When majindeite (Mg$_{2}$Mo$_{3}$O$_{8}$) is calculated with DFT-r2SCAN, the band gap at 300 K in r2SCAN+U is 1.53 eV.